Calculated properties

Formula, Symmetry, Theory, Energy relative to the composition-weighted average of CaBi2O4 and CaBi2S4 in their C2/m forms [meV atom⁻¹]
CaBi2S3O, #8, LDA, 51.69